| Crystal | Symmetry | measured | Method | Result |
|---|---|---|---|---|
| NaV(SO$_4$)$_2$ | C2/m | - | r²SCAN+U | m$_e$* (DOS) 11 m_0; conduction-band effective DOS at 300 K 9.6e+20 cm⁻³; energy of the next same-spin conduction band above the lowest conduction band 1.26 eV; hole effective mass m$_h$* 8.7 m_0; hole density-of-states effective mass 10 m_0; 300 K effective density of valence-band states N$_V$ 8.5e+20 cm⁻³ |
| ordered MgIn$_{3.75}$Ga$_{0.25}$ | P4/mmm | - | r²SCAN | density of states at the Fermi level 0.39 per eV per atom |
| MgHf | P4/nmm | - | r²SCAN | hyperbolic bandwidth 0.00 eV; absorptive part ε$_2$ of the interband dielectric function averaged from 800 to 2500 nm 35 |
| Ra3CdGe2O8 | P-3m1 | - | r²SCAN shifted to the HSE06 gap | refractive index in the long-wavelength limit 1.87; high-frequency relative permittivity 3.49; n(589 nm) 1.90; long-wavelength birefringence 0.049; birefringence Δn at 589 nm 0.052; Abbe number (ν$_d$) 41 |
| Sc$_2$Pd$_3$Zn | P$\bar{3}$m1 | - | r²SCAN | interband part of Im ε(ω) at a photon energy of 3 eV 7.2; interband part of Im ε(ω) at a photon energy of 5 eV 11 |
| TiNiIrZn | I$\bar{4}$m2 | - | r²SCAN | ω$_p$ 4.64 eV; square root of the mean-square Fermi velocity 5.70 ×10⁵ m/s; interconnect figure of merit ρλ 13.3 ×10⁻¹⁶ Ω m²; lowest free-carrier plasma energy 2.20 eV; maximum plasma energy ħω_p 7.41 eV; ρ$_{0λ}$ along the best axis 5.35 ×10⁻¹⁶ Ω m² |
| CuAu6In3 | R-3 | - | r²SCAN | avg. Bader charge (Cu) 0.30 e; avg. Bader charge (Au) -0.46 e; avg. Bader charge (In) 0.82 e |
| Al$_2$O$_3$ (aluminum(III) oxide) | P2$_1$/c | Al2O3 (α, R-3c): band gap = 8.8 eV (300 K) | HSE | computed bandgap 6.21 eV |